Crystal; Space group; System; Functional; Remark; Result
rhombohedral Al₂GaInP₄; No. 160; (11-20) surface plane, 7.9 Å thick layer; PET-OMAD-S (machine-learned potential); -; surface energy 0.85 J/m2
TaMoN2; P3; Sn substituting for Mo (site 2 of 3), 1 in 9; PET-OMat-S (machine-learned potential); -; substitution energy 3.50 eV
orthorhombic AuLiAsCl; No. 59; (010) surface plane, 14.3 Å thick layer; PBEsol; -; "mean distance to the nearest neighbour 2.463 Å; distance between the film's outermost nuclei 12.44 Å; shortest distance between two atoms 2.416 Å"
monoclinic AlGa₃P₂As₂; No. 8; (010) surface plane, 7.9 Å thick layer; PBEsol; -; electron affinity 4.21 eV
cubic TaB; No. 225; neutral vacant B site, 32-atom cell, Ta-rich growth conditions; SevenNet-0 (machine-learned potential); -; defect formation energy -0.36 eV
InTe; I4/mcm; Se substituting for Te, 1 in 16; PBEsol; doubtful; substitution energy -0.26 eV
Hf4Se3Te5; P3m1; -; PBE; doubtful: it includes the strain energy of another functional's geometry; energy of formation -0.99 eV/atom
tetragonal GaTlTe₂; No. 140; (101) surface plane, 10.5 Å thick layer; PBEsol; -; electron affinity 4.19 eV